DFT results

Within GGA-PBE, the (1 1 0) surface plane of tetragonal SiS2 (I-42d, no. 122) (8.0 Å film) is found to have an electron affinity (EA) of 4.4 eV. Within SevenNet-l3i5 (machine-learned potential), tetragonal Si3Ge (P-4m2, no. 115) is found to have a bulk modulus K of 86 GPa. Neutral Al on the Ga site in orthorhombic Ga2AlAs3 (Imm2, no. 44) (30-atom cell) was studied in revTPSS, where its computed largest energy gap near the Fermi level equals 0.947 eV and its computed HOMO-LUMO energy gap ΔEHL equals 0.947 eV. Within rSCAN, a neutral Se-site vacancy in tetragonal HfSiSe (P4/nmm, no. 129) (under -1% of biaxial strain in the (001) plane, 24-atom cell, from the pure elements) (remark: doubtful: it includes the strain energy of another functional's geometry) is found to have a ΔEf of 3.5 eV.